Simulation summary

* beta-InSe [P63/mmc]: r²SCAN+rVV10 magnetization M 0.00 μ_B/atom
* Ca7Ga3N2 [Cmmm], (021)-oriented surface: DFT-r2SCAN γ_surf 0.76 J m-2